formula & case & method & remark & result \\
\hline
the aqueous cleavage of the Si-H bond of Si(OSiH3)(SiH3)(OH)-H (a cluster model of silicon with oxygen) by water & 3 further explicit waters, in pure water, associative path & LC-ωPBE-D3(BJ)/SMD//B3LYP-D4 & this method missed its lab check; the change with temperature is unreliable & log₁₀(k$_{TST}$/s⁻¹) per bond (pure H₂O, 80 °C) -2.5; log₁₀(k$_{TST}$/s⁻¹) per bond (pure H₂O, 160 °C) -1.3 \\
Al–N bond cleavage by aqueous H$_3$PO$_4$ in [Al(OH)$_3$–NH$_2$]⁻ (a cluster model of AlN in alkaline solution) & pathway with the entering group first bound to the metal, at 1 M etchant with 3 more explicit waters & PBE0-D3(BJ)/SMD//B3LYP-D4 & this method missed its lab check; the change with temperature is unreliable; the metal has fewer neighbors than in many solids, so may react far more easily than its film; the metal may hold too few waters; ωB97M-V's barriers on metals are below measured ones & log10 of the pseudo-first-order Eyring rate constant per bond in s⁻¹ at 80 °C and 1 mol/L etchant 9.7; log10 of the pseudo-first-order Eyring rate constant per bond in s⁻¹ at 160 °C and 1 mol/L etchant 10.6 \\
hydrolytic Si–N scission mediated by aqueous H$_3$PO$_4$ in a Si(NH$_2$)$_2$F-NH$_2$ cluster representing silicon nitride & associative pathway, 3 additional explicit waters, etchant concentration 1 mol/L & ωB97M-V/C-PCM//B3LYP-D4 & this method missed its lab check; the change with temperature is unreliable; ωB97M-V's Si-N barriers are far below those from measured etch rates & log10 of the pseudo-first-order Eyring rate constant per bond in s⁻¹ at 80 °C and 1 mol/L etchant -3.0; log10 of the pseudo-first-order Eyring rate constant per bond in s⁻¹ at 160 °C and 1 mol/L etchant -0.1 \\
the aqueous cleavage of the Si-Si bond of Si(SiH3)2(OH)-SiH3 (a cluster model of silicon) by water (helped by H3PO4) & 3 further explicit waters, etchant at 1 mol/L, direct path with no adduct & ωB97M-V/C-PCM//B3LYP-D4 & this method missed its lab check; the change with temperature is unreliable & log10 of the pseudo-first-order Eyring rate constant per bond in s⁻¹ at 80 °C and 1 mol/L etchant -8.0; log10 of the pseudo-first-order Eyring rate constant per bond in s⁻¹ at 160 °C and 1 mol/L etchant -6.1 \\
H$_2$O$_2$-induced oxidation in water of the Ga–Sb linkage in a GaCl$_2$(H$_2$O)–SbH$_2$ cluster representing GaSb & 3 additional explicit water molecules, 1 M etchant, stepwise oxidation & ωB97M-V/C-PCM//B3LYP-D4 & this method missed its lab check; the change with temperature is unreliable; B3LYP-D4 and ωB97M-V disagree, so the saddle may be misplaced; probably too high, as this functional overestimates saddles with a long O-O bond; the metal has fewer neighbors than in many solids, so may react far more easily than its film; the metal may hold too few waters; ωB97M-V's barriers on metals are below measured ones & log10 of the pseudo-first-order Eyring rate constant per bond in s⁻¹ at 80 °C and 1 mol/L etchant -4.6 \\
Si-O bond-breaking step in wet etching of SiO$_2$ (modeled by the Si(OSiH$_3$)$_3$-OH cluster) by liquid water & microsolvated by 3 additional waters, in pure water, associative channel & ωB97M-V/C-PCM//B3LYP-D4 & this method missed its lab check; the change with temperature is unreliable & log₁₀(k$_{TST}$/s⁻¹) per bond (pure H₂O, 80 °C) -1.6; log₁₀(k$_{TST}$/s⁻¹) per bond (pure H₂O, 160 °C) -0.7 \\
aqueous cleavage of the Si-O bond of Si(OCH3)2(CH=CH2)-OCH3 by OH⁻ & associative pathway, 3 additional explicit waters, etchant concentration 1 mol/L & LC-ωPBE-D3(BJ)/SMD//B3LYP-D4 & this method missed its lab check; the change with temperature is unreliable & log10 of the pseudo-first-order Eyring rate constant per bond in s⁻¹ at 80 °C and 1 mol/L etchant -0.2 \\
aqueous cleavage of the Si-N bond of Si(OH)2-NH in the ring Si(OH)2NH(SiH2NH)2 (a cluster model of silicon nitride) by F⁻ & associative pathway, 3 additional explicit waters, etchant concentration 1 mol/L & ωB97M-V/C-PCM//B3LYP-D4 & this method missed its lab check; the change with temperature is unreliable; ωB97M-V's Si-N barriers are far below those from measured etch rates & log10 of the pseudo-first-order Eyring rate constant per bond in s⁻¹ at 80 °C and 1 mol/L etchant 1.6 \\